Computed values

Within DD-r2SCAN, the point defect Oᵢ in B4 zinc oxide (lowest-energy configuration for each charge state) (remark: not checked against measurements) is found to have a relaxation volume of the defect with charge 0 of 10.7 Å3, a dE_f/dε for biaxial strain in the (001) plane, tension positive, q = 0 of -124 meV/%, a strain derivative of the defect formation energy for uniaxial stress along [100] (tensile strain positive), charge state 0, minimum over defect orientations of -45 meV/% and a strain sensitivity of the defect formation energy under [100] uniaxial tensile stress, signed maximum over orientations (q = 0) of -12 meV/%. Within HSE06 on r2SCAN geometries, a Ga atom (neighbours O at 1.83, 1.86, 1.86 and 1.89 Å; nearest metal Zn at 2.91 Å; 5.05 Å from the defect) at an O vacancy (charge +1; the missing O was bonded to 4 Zn; nearest metals Zn at 1.8 Å, Zn at 2.3 Å, Zn at 2.5 Å, Zn at 2.7 Å and Zn at 3.1 Å) in gallium zinc oxide (amorphous, 1 Ga per 5 Zn) (remark: not checked against measurements; a learned potential made the glass; it may ionize in a larger cell; this method's Ga and In couplings were 30 to 70% too small in two measured radicals; the isotropic part lacks core polarization; this form is never the stable one in HSE06) is found to have an A_iso(⁶⁹Ga) of 83.3 MHz, a ⁶⁹Ga hyperfine tensor principal component with the smallest absolute value of 80.2 MHz, a ⁶⁹Ga hyperfine coupling A_yy (intermediate-magnitude principal value) of 80.4 MHz and a ⁶⁹Ga HFC tensor principal value of greatest magnitude of 89.2 MHz. the gas-phase reaction SiH3(NEt2) → SiH3(NHEt) + C2H4 was studied in ωB97M(2)//PBE0-D3(BJ) (remark: not checked against measurements), where its single-step enthalpy barrier at 298 K equals 286.9 kJ mol⁻¹. Within rev-vdW-DF2//r2SCAN+rVV10, the reaction hexyne → C6H9* + H* (by C-H scission; hexyne = 3-hexyne) on bare W(110) (1.13 nm² cell) (remark: not checked against measurements) is found to have a ΔE_rxn (separated reactants → adsorbed products, surface annealed) of -4.57 eV. a free-standing slab model of the anatase (I41/amd) TiO₂ (112) surface containing 6 cation layers (H₂O coverage of 4 per 29 Å² on each side) was studied in LDA on r2SCAN+rVV10 geometries (remark: not checked against measurements; some molecules are loosely bound and turn easily; sensitive to the arrangement of H), where its absolute difference in E_vac between the top and bottom surfaces equals 0.00 eV. Within HSE06-D3(BJ)//r2SCAN+rVV10, the reaction O-H* + Hf(NMe2)4 → O-Hf(NMe2)3* + HNMe2 (Hf(NMe2)4 = tetrakis(dimethylamido)hafnium) at a full inhibitor layer of butyltrihydroxysilane (bound by Si(nBu)(OH)3 + H* → SiC4H11O2* + H2O; 2.8 per nm²) on amorphous SiO₂ with 4.1×10¹⁴ OH/cm² (1.45 nm² supercell) (remark: not checked against measurements; one patch of a glass that a learned potential made; the separated products may be too high; the slab has a lower form) is found to have a ΔE, separated reactants → separated products of -0.99 eV. rhombohedral LiTaO₃ (lithium tantalate) (R3c, No. 161) (LiNbO₃-type crystal, [10-1-1] tensile test, cell otherwise free to relax) was studied in r2SCAN, where its strain perpendicular to both the pulling direction and [-12-10] at 10% axial extension equals -1.9 % and its strain perpendicular to both the pulling direction and [-12-10] at 12.5% axial extension equals -2.1 %. Within RPBE//rev-vdW-DF2, *AlH(CH₃)₂Cl + *RuCl(CO)₃ → *Ru(CH₃)Cl(CO)₃ + *AlH(CH₃)Cl on Al-terminated RuAl(100) is found to have an E_a relative to separately adsorbed reactants of 1.95 eV. Within RPBE on rescaled r2SCAN geometries, (111) cleavage through a layer of substitutional Si on Al sites in cubic Al (aluminum) (Fm-3m, No. 225) (1 Si per 4 primitive in-plane unit cells (planar density 3.63 × 10¹⁴ cm⁻²), electrically neutral cell, fracture plane between layers initially 2.30 Å apart) (remark: not checked against measurements) is found to have a rigid ΔW_sep per Si atom (doped minus pure crystal) of -0.08 eV, an ideal cleavage strength (rigid separation, estimated at the opening where the r2SCAN stress peaks) of 10.7 GPa and a relative change in maximum cleavage stress with respect to the pristine crystal, estimated at the separation where the r²SCAN traction peaks of -0.8 %. hexagonal Zr₅Sn₃S (P6₃/mcm, No. 193) (r2SCAN-relaxed structure) was studied in HSE06 + Boltzmann transport with a constant mean free path (remark: the same calculation in r2SCAN missed its lab check; so anisotropic that a polycrystal's value can lie far from the mean), where its apparent carrier concentration from the magnitude of the mean Hall coefficient at 295 K equals 12.4 ×10²² cm⁻³ and its μ_H/λ at 295 K (mean free path λ in nm) equals 0.165 cm2/V·s. Within HSE06 on r2SCAN+rVV10 geometries, HfO₂:Sr (Pca2₁, 3.12% cation-site substitution, 1.56% of O sites vacant for charge balance) ((001) film, -3% biaxial strain, Hf₃₁SrO₆₃ SQS cell, homogeneous polarization switching via Pbcm with O crossing the cation planes) (remark: not checked against measurements) is found to have a polarization reversal barrier of 137.8 meV per formula unit. Within r2SCAN+rVV10, single Sr atom on a freestanding 1L graphene sheet with no defects (adatom at its binding site) (remark: the spin state depends on the k-mesh) is found to have a Hirshfeld-partitioned spin magnetization on Sr of 0.88 μ_B and a net spin moment of 1.54 μ_B.